Simulation summary

Q: What does ωB97M-V//ωB97X-D3(BJ) give for the gas-phase dissociative ionization e⁻ + WCl5(NEt2) → WCl5 + NEt2⁺ (rearranged) + 2 e⁻ (remark: not checked against measurements)?
A: The thermochemical reaction threshold ΔE(0 K) is 7.01 eV.

Q: What does CCSD(T)//ωB97X-D3(BJ) give for the gas-phase dissociative electron attachment e⁻ + ZrF3(NMe2) → ZrF2(NMe2)⁻ + F (remark: not checked against measurements)?
A: The thermochemical reaction threshold ΔE(0 K) is 5.97 eV.

Task: estimate the CCSD(T)//ωB97X-D3(BJ) result for the gas-phase dissociative ionization e⁻ + Si(NMe2)2(OH) → Si(NMe2)2 + OH⁺ + 2 e⁻ (remark: not checked against measurements).
Answer: thermochemical reaction threshold ΔE(0 K) 16.35 eV

Task: estimate the B2GP-PLYP-D3(BJ)//ωB97X-D3(BJ) result for the gas-phase dissociative electron attachment e⁻ + Mg(NHMe)(NEtMe) → Mg(NHMe) + NEtMe⁻ (remark: not checked against measurements).
Answer: thermochemical reaction threshold ΔE(0 K) 2.36 eV

Q: What does r2SCAN-D4//ωB97X-D3(BJ) give for the gas-phase reaction e + Mn(CF3)(CO)5 → CO⁺ + Mn(CF3)(CO)4 + 2e (remark: not checked against measurements)?
A: The thermochemical reaction threshold ΔE(0 K) is 15.50 eV.

Q: What does PBE0-D3(BJ)//ωB97X-D3(BJ) give for the gas-phase ion-pair formation e⁻ + PtCl2(cod) → PtCl2⁻ + cod⁺ + e⁻ (cod: 1,5-cyclooctadiene) (remark: not checked against measurements)?
A: The thermochemical reaction threshold ΔE(0 K) is 8.36 eV.

Task: estimate the CCSD(T)//ωB97X-D3(BJ) result for the gas-phase dissociative electron attachment e⁻ + GeMe3Et → GeMe3⁻ + C2H5 (remark: not checked against measurements).
Answer: thermochemical reaction threshold ΔE(0 K) 2.09 eV

Task: estimate the PBE0-D3(BJ)//ωB97X-D3(BJ) result for the gas-phase ion-pair formation e⁻ + MnCp(CO)(OH2) → MnCp(OH2)⁻ (as loosely held pieces) + CO⁺ + e⁻ (remark: not checked against measurements; a ground state's spin is unsure).
Answer: thermochemical reaction threshold ΔE(0 K) 14.11 eV